DFT results

We ran LAK + Landauer transport on C segregated to the Σ3 (111)[1-10] symmetric tilt GB in body-centred cubic Mo (interstitial impurity, 2.91 impurity atoms per nm²) (remark: the same calculation in r2SCAN missed its lab check on pure metals' clean boundaries; may not be converged) and found that its specific resistance added to the clean boundary's is 0.094 fΩ m², its specific resistance is 0.901 fΩ m², its mean electron reflection probability is 51.2 % and its Landauer conductance per area is 0.5679 ×10¹⁵ S/m².

When an O atom (bonded to 2 Ga and 1 Zn; 2.96 Å from the defect) at an O vacancy (charge 0; the missing O was bonded to 2 In and 2 Zn; nearest metals In at 1.8 Å, In at 2.2 Å, Zn at 2.5 Å and Zn at 2.6 Å) in low-density a-InGaZnO4 model with ρ = 5.24 g·cm⁻³ is calculated with LAK on r2SCAN geometries (remark: such values missed their lab check; a learned potential made the glass), the quadrupole coupling C_Q of ¹⁷O is 3.62 MHz.

We ran HSE06 ΔSCF on r2SCAN+rVV10 geometries on a C atom (in C13H17HfO; bonded to H, 2 C and Hf; C-C 1.41 to 1.42 Å, C-Hf 2.55 Å; one of 4 alike) of the adsorbed product of the step O-H* + Hf(MeCp)2Me(OMe) → O-Hf(MeCp)2(OMe)* + CH4 on surface-hydroxylated (0001) α-Al2O3 (areal density of bridging OH = 15.3 nm⁻²) (coverage 0.73 × 10¹⁴ cm⁻²) (remark: not checked against measurements; the product may have lower forms) and found that its core-level C 1s binding-energy shift (relative to C bonded to H, 2 C and Hf in gaseous Hf(MeCp)2Me(OMe), 1.42, 1.42 and 2.50 Å from its heavy neighbours) is -1.63 eV.

When Mo/N-terminated β-Mo2N(001) with adsorbed HBr is calculated with detailed balance with unit sticking on r2SCAN+rVV10//rev-vdW-DF2 (remark: the same calculation in rev-vdW-DF2 missed its lab check on binding energies; some starts fell apart, so it may be short-lived), the log10 of the desorption rate constant in s⁻¹ (200 °C) is 8.5, the log10 of the desorption rate constant in s⁻¹ (300 °C) is 9.5 and the log10 of the desorption rate constant in s⁻¹ (400 °C) is 10.2.

We ran transition-state theory on optB88-vdW//r2SCAN+rVV10 on the reaction HfCl4 → HfCl3* + Cl* at a full inhibitor layer of butanethiol (bound by BuSH + OH* → C4H9S* + H2O; 3.3 per nm²) on amorphous HfO2 with 6.7 OH/nm² (in-plane cell area 1.19 nm², pressure of the gas 10 Pa) (remark: not checked against measurements; an unconfirmed saddle; one patch of a glass that a learned potential made; the product can fall back, so it assumes a further step that takes 1 s; with estimated vibrations) and found that its log10 of the net rate per site in s⁻¹, ignoring competing reactions (150 °C) is -8.6, its log10 of the net rate per site in s⁻¹, ignoring competing reactions (250 °C) is -7.0 and its log10 of the net rate per site in s⁻¹, ignoring competing reactions (350 °C) is -7.7.

When the transition state of the gas-phase oxidative addition Mo(CH2CHCH2)Cp(CO) + HCl → MoH(CH2CHCH2)CpCl(CO) (reaction path with spin multiplicity 1) is calculated with ωB97X-D3(BJ), the Cl-H distance (breaking bond) is 1.30 Å, the Cl-H Mayer bond order (breaking bond) is 0.89, the Mo-Cl distance (forming bond) is 2.68 Å, the Mo-Cl Mayer bond order (forming bond) is 0.38, the Mo-H distance (forming bond) is 2.53 Å and the Mo-H Mayer bond order (forming bond) is 0.06.

We ran RPBE//rev-vdW-DF2 on the decomposition of surface-bound O3 to surface-bound O2 and O on Rh(111) already carrying 6.0 O adatoms per nm² (slab cell with a surface area of 1.01 nm²) (remark: not checked against measurements; an adsorbed state may be short-lived; it may split as it lands) and found that its reaction energy (each species adsorbed separately) is -1.82 eV.

When TiSi2 (Strukturbericht C54), (131) twin boundary, Al on Ti site (most stable site, one solute atom per 0.73 nm², with a the shortest axis and c the longest) is calculated with r²SCAN, the shortest Al-Si distance from the solute is 2.53 Å, the shortest Al-Ti distance from the solute is 2.95 Å, the Bader charge of the Al solute is 1.84 e and the Voronoi volume of the Al solute is 14.3 Å³.

We ran ωB97M-V/SMD//B3LYP-D4 with no outer waters on [Zn(HO2)(H2O)5]+ (solvent: water) (octahedral, singlet, ligand bound by 1 O, protonated at O; ligand, in any protonation state: peroxide) and found that its Wiberg bond order from Zn to the ligand's O is 0.19, its lowest Wiberg bond order from Zn to water is 0.10 and its highest Wiberg bond order from Zn to water is 0.11.

When the Σ29 (730)[001] symmetric tilt grain boundary in bcc W is calculated with RPBE (remark: the same calculation in r2SCAN missed its lab check), the grain boundary energy is 2.621 J/m².

When an ordered monolayer of the phosphonic acid C8H19O3P (R-PO(OH)2 → RPO3* + H2, R = octyl) on adsorbate-free Au(111) surface (Γ = 4.58 molecules nm⁻², 1/cell) is calculated with rev-vdW-DF2 (remark: this kind of calculation missed its lab check; without the herringbone reconstruction), the monolayer thickness (from the uncoated surface's top atom to the molecules', not counting H) is 11.1 Å.

When an O atom (of a hydroxyl; neighbours Ga at 1.81 Å (which has 4 O), In at 2.09 Å (5 O); H at 1.025 Å; 1.02 Å from the defect) at an O vacancy holding two H (charge +2; as one H on metal and a hydroxyl; the missing O was bonded to 1 Ga and 3 Zn; nearest metals Zn at 1.8 Å, Zn at 1.9 Å, Zn at 2.1 Å, Ga at 2.4 Å and In at 3.4 Å) in amorphous multicomponent oxide with In, Ga and Zn cations in a mole ratio of 1:2:1 is calculated with HSE06 ΔSCF on r2SCAN geometries (remark: a learned potential made the glass; without the cell's charged background, about 0.2 eV higher per unit of positive charge), the core-level O 1s binding-energy shift (relative to its element's mean in the defect-free film) is 1.22 eV.